{"formula": "Ag4Pd5Pt", "sg": "P4/mmm", "case": "(110) slab, d_slab = 3.9 Å", "xc": "DFT-r2SCAN", "γ_surf [J/m²]": 1.5}
{"formula": "Pd5Cu2Sb", "sg": "I4/mmm", "case": "(100) surface, 4.0 Å film", "xc": "SevenNet-0 (machine-learned potential)", "γ_surf [J/m²]": 1.2}
{"formula": "BiCa2Sb", "sg": "R3m", "case": "(11-20) slab, d_slab = 7.3 Å", "xc": "MS-B86bl", "remark": "doubtful: it includes the strain energy of another functional's geometry", "γ_surf [J/m²]": 0.6}
{"formula": "Mg2C3", "sg": "Pnnm", "case": "(001) surface, 5.6 Å film", "xc": "DFT-PBEsol", "γ_surf [J/m²]": 1.1}
{"formula": "HgAg2GeSe4", "sg": "I-42m", "case": "(100) slab, d_slab = 5.9 Å", "xc": "vdW-DF-C09", "remark": "doubtful: it includes the strain energy of another functional's geometry", "γ_surf [J/m²]": 0.6}
{"formula": "Cu2PtMn", "sg": "I4/mmm", "case": "(100) slab, d_slab = 3.7 Å", "xc": "DFT-PBEsol", "γ_surf [J/m²]": 2.0}
{"formula": "ZrCoGa", "sg": "P-62m", "case": "(10-10) surface, 19.8 Å film", "xc": "DFT-PBEsol", "γ_surf [J/m²]": 2.1}
{"formula": "CoCsF3", "sg": "P63/mmc", "case": "(11-20) slab, d_slab = 6.2 Å", "xc": "r²SCAN+rVV10", "γ_surf [J/m²]": 0.3}
{"formula": "Cu2GeSeTe2", "sg": "Imm2", "case": "(010) surface, 12.3 Å film", "xc": "DFT-r2SCAN", "γ_surf [J/m²]": 0.3}
{"formula": "Ba2SrMg", "sg": "P4mm", "case": "(110) surface, 15.0 Å film", "xc": "r²SCAN+SOC", "remark": "doubtful: it includes the strain energy of another functional's geometry", "γ_surf [J/m²]": 0.4}
{"formula": "Ag2SiTe3", "sg": "Cmc21", "case": "(010) surface, 7.6 Å film", "xc": "DFT-PBEsol", "γ_surf [J/m²]": 0.2}
{"formula": "Ni3Pd", "sg": "R-3m", "case": "(10-10) slab, d_slab = 4.4 Å", "xc": "EAM (force field)", "γ_surf [J/m²]": 1.8}